Na₃NpS₄ (P2/c, no. 13) by r²SCAN -> formation energy -1.5 eV per atom
Ca₃Ir₂Ga₄ (C2/m, no. 12) by r²SCAN -> volume 21 Å³ per atom
C₁₃H₁₄BrN₃O₂ (P1̄, no. 2) by r2SCAN+rVV10 -> elastic constant (C11) 33.0 GPa, elastic constant (C12) 5.8 GPa, elastic constant (C13) 8.4 GPa, elastic constant (C22) 28.9 GPa, elastic constant (C23) 11.9 GPa, elastic constant (C33) 19.9 GPa
ordered Cs₀.₅Li₀.₅AcO₂ (Cmcm, no. 63) by r²SCAN -> electron effective mass 0.72 electron masses
MnIn2SeS3 (P1) by r2SCAN+rVV10 -> nearest neighbours (Mn–S) 2.41 Å, nearest neighbours (In–S) 2.47 Å, nearest neighbours (Mn–Se) 2.54 Å
CaY₄Sb₅ (Immm, no. 71) by r2SCAN+rVV10 -> states at the Fermi level per eV per atom of its element (Ca 3d) 0.14, states at the Fermi level per eV per atom of its element (Y 4d) 0.15, states at the Fermi level per eV per atom of its element (Sb 5s) 0.003, states at the Fermi level per eV per atom of its element (Sb 5p) 0.35
CrIr2Al8 (Immm) by r²SCAN (remark: metallic, and in good metals electrons carry most of the heat) -> bulk over shear modulus 1.52, longitudinal sound speed 6.39 km/s, transverse sound speed 3.78 km/s, mean sound speed 4.19 km/s, Debye temperature 508 K, minimum lattice thermal conductivity 1.3 W/(m K)
LaY2P3 (P-3m1) by r²SCAN -> mean Bader basin volume (La) 21.6 Å³, mean Bader basin volume (Y) 15.3 Å³, mean Bader basin volume (P) 31.7 Å³
La4Mg3Fe (P4/mmm) by r²SCAN -> volume 30 Å³ per atom
Na₄Np₃TcN₈ (R3̄m, no. 166) by r²SCAN -> calculated band gap 0.0 eV
ordered Ba₀.₈Sr₀.₂Cl₂ (I4/m, no. 87) by HSE -> calculated least direct gap 6.79 eV, calculated band gap with spin-orbit coupling 6.79 eV
Y6In5Ga (Cmmm) by r²SCAN -> mean Bader basin volume (Y) 18.4 Å³, mean Bader basin volume (In) 33.8 Å³, mean Bader basin volume (Ga) 30.8 Å³
AcHCl₂ (P2₁/m, no. 11) by r²SCAN -> electron mass (along b) 0.85 m_e, electron mass (along c) 2.3 m_e, electron mass (normal to the bc plane) 21 m_e
Mg7Ga2 (P-31m) by r²SCAN -> calculated band gap 0.0 eV
LaIrBr (P3̄m1, no. 164) by HSE -> calculated band gap with spin-orbit coupling 0.00 eV
BaPtBr₅ (C2/c, no. 15) by r2SCAN+rVV10 -> volume 29 Å³ per atom
Co₂Mn₃Cr(PO₄)₆ (P1, no. 1) by r2SCAN+U -> electron mass (at 4° from [101]) 0.79 m_e, electron mass (at 3° from [10−1]) 0.98 m_e
Li2CaPbBr6 (R3) by r2SCAN shifted to the HSE06 gap + SOC -> refractive index at long wavelengths 1.98, electronic permittivity 3.91, refractive index at 589 nm 2.05, birefringence at long wavelengths 0.036, birefringence at 589 nm 0.042, Abbe number 17
Cs₂AgAuTe₂ (P6̄m2, no. 187) by HSE -> calculated band gap 0.2 eV
ordered Ag₂In₀.₅Ga₀.₅ (C2/m, no. 12) by r²SCAN -> nearest neighbours (Ag–Ga) 2.72 Å, nearest neighbours (Ag–In) 2.88 Å
Fe₃Ni₄Pt₄ (Immm, no. 71) by r²SCAN -> states at Fermi level with spin-orbit coupling 0.75 per eV per atom, cohesive energy with spin-orbit coupling 5.00 eV/atom
CsC₆HO₄Cl₂·2H₂O (P2₁/c, no. 14) by HSE -> calculated least direct gap 2.04 eV, calculated band gap with spin-orbit coupling 2.04 eV
PbThCl₁₄ (P1, no. 1) by r2SCAN+rVV10 -> nearest neighbours (Cl–Cl) 2.00 Å, nearest neighbours (Pb–Cl) 2.40 Å, nearest neighbours (Th–Cl) 2.59 Å
LaUO₂(CN₂) (Cm, no. 8) by r²SCAN -> magnetic moment 0.0 μB per atom